amorphous gallium zinc oxide with an atomic Ga:Zn ratio of 2:1, Ga atom (bonded to 5 O; to 4 O without the defect; 3.80 Å from the defect) at interstitial H (charge -1; as H on metal; nearest metals Ga at 1.7 Å, Ga at 1.8 Å, Ga at 3.2 Å, Ga at 3.3 Å and Ga at 3.6 Å)
functional: LAK on r2SCAN geometries
remark: such values missed their lab check; a learned potential made the glass; usually not the lowest form at this charge; includes a lasting rearrangement of the glass
⁷¹Ga C_Q: 23.7 MHz

O on an outer site of N in free-standing monolayer WSi2N4
functional: rev-vdW-DF2
remark: one charge is never the lowest in HSE06 (negative U); such values missed their lab check
charge-state transition level (+1/0) referenced to the VBM: 1.64 eV
charge-state transition level (+1/0) under the CBM: 0.44 eV
(+1/0) transition level referenced to vacuum: -3.71 eV
charge-state transition level (0/−1) referenced to the VBM: 1.34 eV
charge-state transition level (0/−1) under the CBM: 0.73 eV
(0/-1) transition level referenced to vacuum: -4.00 eV

N_O point defect in a-HfO₂ sandwiched by W(110) contacts, interface #1, 1.1 Å from the electrode's outermost atomic layer, first shell of 1 Hf and 3 W, 8.8×10¹³/cm²
functional: DFT-r2SCAN
remark: one site in one model; only its sign was checked against measurements
electron barrier shift (positive for an increase in effective work function): 0.08 eV

cubic zinc-blende Al₀.₈₃Sc₀.₁₇N with 4.17% of the cations substituted by Lu, fully relaxed, single Al₃₈Sc₈Lu₂N₄₈ SQS
functional: DFT (LDA)
remark: not checked against measurements
a-axis length: 4.448 angstrom